According to r2SCAN with HSE06 band edges, the Na$_\text{Al}$ defect in ordered Ga$_{0.75}$Al$_{0.25}$P [P$\bar{4}$3m, #215] (ordered alloy, under the most favorable growth conditions for the defect, Δμ_Na = -0.71 eV and Δμ_Al = -1.18 eV relative to the elemental phases) (remark: not checked against measurements) has a formation energy with Fermi level at valence band top (charge +3) of 3.82 eV, a formation energy with Fermi level at valence band top (charge 0) of 3.39 eV, a formation energy with Fermi level at valence band top (charge -2) of 4.84 eV and a formation energy with Fermi level in mid gap of 2.56 eV.
According to r2SCAN with HSE06 band edges, the Fe$_\text{In}$ defect in ordered In$_{0.5}$Al$_{0.5}$P [P$\bar{4}$m2, #115] (dopant-favourable growth limit, (Δμ_Fe, Δμ_In) = (-0.14, 0) eV with respect to the elements) (remark: not checked against measurements) has a formation energy with Fermi level at valence band top (charge 0) of 1.45 eV, a formation energy with Fermi level at valence band top (charge -1) of 2.57 eV, a formation energy with Fermi level at valence band top (charge -2) of 4.87 eV and a formation energy with Fermi level in mid gap of 1.44 eV.
According to r2SCAN with HSE06 band edges, the Ti$_\text{In}$ defect in ordered In$_{0.25}$Al$_{0.75}$P [P$\bar{4}$3m, #215] (ordered alloy, under the most favorable growth conditions for the defect, Δμ_Ti = -1.89 eV and Δμ_In = 0 eV relative to the elemental phases) (remark: not checked against measurements) has a formation energy with Fermi level at valence band top (charge +1) of 0.76 eV, a formation energy with Fermi level at valence band top (charge 0) of 1.98 eV, a formation energy with Fermi level at valence band top (charge -1) of 4.03 eV and a formation energy with Fermi level in mid gap of 1.96 eV.
According to HSE06, the P$_\text{Se}$ defect in rhombohedral Bi$_{2}$Se$_{3}$ (6c site, 3 bismuth neighbours, average distance 2.85 Å, chemical potentials fixed at the pure-element values) (remark: an unsure finite-size correction; not checked against measurements) has a formation energy with Fermi level at valence band top (charge +5) of 0.18 eV.
According to r2SCAN with HSE06 band edges, the Re$_\text{Zr}$ defect in ordered Hf$_{0.5}$Zr$_{0.5}$O$_{2}$ [P$\bar{1}$, #2] (ordered alloy, under the most favorable growth conditions for the defect, Δμ_Re = 0 eV and Δμ_Zr = -6.31 eV relative to the elemental phases) (remark: an unsure finite-size correction; not checked against measurements) has a formation energy with Fermi level at valence band top (charge -4) of 20.02 eV and a formation energy with Fermi level at valence band top (charge -5) of 24.85 eV.